First-principles data

Within r2SCAN+U, the (001) surface of Fe9Ga7O24 (P1) (remark: may be polar) is found to have a surface formation energy of 1.5 J m⁻².
Within revTPSS, La2AgIn8 (P4/mmm) is found to have a ΔE_f of -0.4 eV atom⁻¹.
the thulium iron germanide TmFe4Ge2 (P4_2/mnm) was studied in DFT-r2SCAN, where its shear modulus G equals 29 GPa and its Young's modulus E equals 81 GPa.
the strontium copper nickel oxide Sr16Cu7NiO28 (P1) was studied in r2SCAN+U, where its theoretical electronic band gap equals 0.9 eV.
intermetallic Fe3CoIn (Cm) was studied in DFT-r2SCAN, where its maximum on-site magnetic moment equals 3.04 μB, its saturation magnetisation μ_0M_s equals 1.72 T, its abs(P(E_F)) equals 38 % and its energy advantage of parallel spin alignment over the best alternative arrangement equals 45 meV per magnetic atom.
Within G0W0 from r2SCAN, with the vacuum from r2SCAN, the zinc blende BeTe (1 1 0) surface is found to have an IP (G0W0) of 6.40 eV and a depth of the G0W0 quasiparticle conduction band edge below the vacuum level of 3.14 eV.
Na2ZrSe3 (C2/m) was studied in DFT-HSE06, where its theoretical minimum direct band gap equals 2.26 eV and its theoretical electronic band gap E_g with SOC included equals 1.95 eV.
Within DFT-HSE06, ordered Mg0.75Zn0.25Te (Pmn2_1) is found to have a theoretical minimum direct band gap of 2.98 eV and a theoretical electronic band gap E_g with SOC included of 2.69 eV.
Within DFT-r2SCAN, intermetallic MnCo5Ga6 (Immm) is found to have a shear modulus G of 69 GPa and a Young's modulus E of 182 GPa.
Ni(OH)F (R3m) was studied in r2SCAN+U+rVV10 (remark: the magnetic order is undecided), where its magnetic moment per atom equals 0.0 Bohr magnetons per atom.
Within DFT-r2SCAN, TaBO4 (I4_1/amd) is found to have a magnetic moment per atom of 0.0 Bohr magnetons per atom.
Hf2SnC MAX phase (P6_3/mmc) (reaction: uptake_O2) was studied in the RPA on a reaction (on r2SCAN's orbitals), where its RPA-calculated energy liberated on incorporation of O2 equals 10.31 eV per molecule.